First-principles data

the gas-phase reaction Ru(tmm)(CO)3 → Ru(CO)3 + tmm (tmm: trimethylenemethane) was studied in a collision-limit estimate on ωB97M-V//PBE0-D3(BJ) with Lindemann falloff (remark: not checked against measurements; a species has a lower, rearranged form; the products need a change of spin), where its common logarithm of an upper bound to k in s⁻¹ at 300 °C, N2 bath gas at 100 Pa equals -19.1. Within a collision-limit estimate on ωB97M-V//PBE0-D3(BJ) with Lindemann falloff, the gas-phase reaction WOCl → WCl + O (remark: not checked against measurements) is found to have a common logarithm of an upper bound to k in s⁻¹ at 300 °C, N2 bath gas at 100 Pa of -54.4. the gas-phase reaction BH2N(CH3)2 → BH2N(CH2)(CH3) + H was studied in a collision-limit estimate on PBE0-D3(BJ) with Lindemann falloff (remark: not checked against measurements), where its common logarithm of an upper bound to k in s⁻¹ at 300 °C, N2 bath gas at 100 Pa equals -16.9. the gas-phase reaction NbOCl3 → NbCl3 + O was studied in a collision-limit estimate on r²SCAN-D4//PBE0-D3(BJ) with Lindemann falloff (remark: not checked against measurements), where its common logarithm of an upper bound to k in s⁻¹ at 300 °C, N2 bath gas at 100 Pa equals -50.0. Within a collision-limit estimate on CCSD(T)//PBE0-D3(BJ) with Lindemann falloff, the gas-phase reaction AlH2I → AlHI + H (remark: not checked against measurements) is found to have a common logarithm of an upper bound to k in s⁻¹ at 300 °C, N2 bath gas at 100 Pa of -19.2. the gas-phase reaction cod → cyclo[CH2CH2CHCHCH2CHCHCH] + H (cod: 1,5-cyclooctadiene) was studied in a collision-limit estimate on r²SCAN-D4//PBE0-D3(BJ) with Lindemann falloff (remark: not checked against measurements), where its common logarithm of an upper bound to k in s⁻¹ at 300 °C, N2 bath gas at 100 Pa equals -12.4. Within a collision-limit estimate on ωB97M-V//PBE0-D3(BJ) with Lindemann falloff, the gas-phase reaction SiBrCl3 → SiBrCl2 + Cl (remark: not checked against measurements) is found to have a common logarithm of an upper bound to k in s⁻¹ at 300 °C, N2 bath gas at 100 Pa of -24.6. the gas-phase reaction Al(N(CH3)2)2(CH3) → Al(N(CH3)2)2 + CH3 was studied in a collision-limit estimate on r²SCAN-D4//PBE0-D3(BJ) with Lindemann falloff (remark: not checked against measurements), where its common logarithm of an upper bound to k in s⁻¹ at 300 °C, N2 bath gas at 100 Pa equals -11.6. Within a collision-limit estimate on ωB97M-V//PBE0-D3(BJ) with Lindemann falloff, the gas-phase reaction Mo((CH3)3CN)2(N(CH3)2)2 → Mo((CH3)3CN)(N(CH3)2)2 + (CH3)3CN (remark: not checked against measurements; a ground state's spin is unsure; a species has a lower, rearranged form; the products need a change of spin) is found to have a common logarithm of an upper bound to k in s⁻¹ at 300 °C, N2 bath gas at 100 Pa of -21.1. the gas-phase reaction Al(C2H5)2(CH3O) → Al(C2H5)(CH3O)(CH2) + CH3 was studied in a collision-limit estimate on CCSD(T)//PBE0-D3(BJ) with Lindemann falloff (remark: not checked against measurements), where its common logarithm of an upper bound to k in s⁻¹ at 300 °C, N2 bath gas at 100 Pa equals -11.9. the gas-phase reaction Al(N(CH3)2)Br2 → AlBr2 + N(CH3)2 was studied in a collision-limit estimate on ωB97M(2)//PBE0-D3(BJ) with Lindemann falloff (remark: not checked against measurements), where its common logarithm of an upper bound to k in s⁻¹ at 300 °C, N2 bath gas at 100 Pa equals -15.7. Within a collision-limit estimate on CCSD(T)//PBE0-D3(BJ) with Lindemann falloff, the gas-phase reaction CH3CH(CH3)NCHCHNC(CH2)CH3 → CH3C(CH2)NCHCHNC(CH3)CH3 + H (remark: not checked against measurements) is found to have a common logarithm of an upper bound to k in s⁻¹ at 300 °C, N2 bath gas at 100 Pa of -13.4. the gas-phase reaction Zr(CH3O)(MeCp)2(CH3) → Zr(MeCp)2(CH3) + CH3O was studied in a collision-limit estimate on ωB97M(2)//PBE0-D3(BJ) with Lindemann falloff (remark: not checked against measurements), where its common logarithm of an upper bound to k in s⁻¹ at 300 °C, N2 bath gas at 100 Pa equals -19.6. Within a collision-limit estimate on PBE0-D3(BJ) with Lindemann falloff, the gas-phase reaction PtF5 → PtF4 + F (remark: not checked against measurements; spin-orbit coupling is treated only roughly) is found to have a common logarithm of an upper bound to k in s⁻¹ at 300 °C, N2 bath gas at 100 Pa of 2.3. Within a collision-limit estimate on r²SCAN-D4//PBE0-D3(BJ) with Lindemann falloff, the gas-phase reaction SiCl2 → SiCl + Cl (remark: not checked against measurements) is found to have a common logarithm of an upper bound to k in s⁻¹ at 300 °C, N2 bath gas at 100 Pa of -29.2. Within a collision-limit estimate on ωB97M-V//PBE0-D3(BJ) with Lindemann falloff, the gas-phase reaction cyclo[C(CH2CH3)CH2CH2CH2CH2CH] → cyclo[C(CH2)CH2CH2CH2CH2CH] + CH3 (remark: not checked against measurements) is found to have a common logarithm of an upper bound to k in s⁻¹ at 300 °C, N2 bath gas at 100 Pa of -9.9. Within a collision-limit estimate on ωB97M(2)//PBE0-D3(BJ) with Lindemann falloff, the gas-phase reaction Nb((CH3)3CN)(N(CH3)2)3 → Nb(CH3C(CH3)N)(N(CH3)2)3 + CH3 (remark: not checked against measurements) is found to have a common logarithm of an upper bound to k in s⁻¹ at 300 °C, N2 bath gas at 100 Pa of -8.0. Within a collision-limit estimate on r²SCAN-D4//PBE0-D3(BJ) with Lindemann falloff, the gas-phase reaction CH3NCHC(CH2)OH → CH2C(OH)CHN + CH3 (remark: not checked against measurements) is found to have a common logarithm of an upper bound to k in s⁻¹ at 300 °C, N2 bath gas at 100 Pa of -8.8. Within a collision-limit estimate on r²SCAN-D4//PBE0-D3(BJ) with Lindemann falloff, the gas-phase reaction BH2Br → BHBr + H (remark: not checked against measurements) is found to have a common logarithm of an upper bound to k in s⁻¹ at 300 °C, N2 bath gas at 100 Pa of -25.7. Within a collision-limit estimate on ωB97M-V//PBE0-D3(BJ) with Lindemann falloff, the gas-phase reaction Al(EtCp)(CH3)2 → Al(CH3)2 + EtCp (remark: not checked against measurements) is found to have a common logarithm of an upper bound to k in s⁻¹ at 300 °C, N2 bath gas at 100 Pa of -11.3. Within a collision-limit estimate on ωB97M(2)//PBE0-D3(BJ) with Lindemann falloff, the gas-phase reaction NbH3Cp2 → NbH2Cp2 + H (remark: not checked against measurements) is found to have a common logarithm of an upper bound to k in s⁻¹ at 300 °C, N2 bath gas at 100 Pa of -6.6. the gas-phase reaction Al(N(CH3)2)2(EtCp) → Al(cyclo[C(CH2)CHCHCHCH])(N(CH3)2)2 + CH3 was studied in a collision-limit estimate on ωB97M(2)//PBE0-D3(BJ) with Lindemann falloff (remark: not checked against measurements), where its common logarithm of an upper bound to k in s⁻¹ at 300 °C, N2 bath gas at 100 Pa equals -10.4. Within a collision-limit estimate on ωB97M(2)//PBE0-D3(BJ) with Lindemann falloff, the gas-phase reaction AlH(CH3)Cl → AlH(CH3) + Cl (remark: not checked against measurements) is found to have a common logarithm of an upper bound to k in s⁻¹ at 300 °C, N2 bath gas at 100 Pa of -29.9. the gas-phase reaction SiHCl3 → SiCl3 + H was studied in a collision-limit estimate on r²SCAN-D4//PBE0-D3(BJ) with Lindemann falloff (remark: not checked against measurements), where its common logarithm of an upper bound to k in s⁻¹ at 300 °C, N2 bath gas at 100 Pa equals -17.6.